sodium manganese oxide NaMn$_4$O$_8$ (#3)
functional: r²SCAN+U
V/N: 10 Å³/atom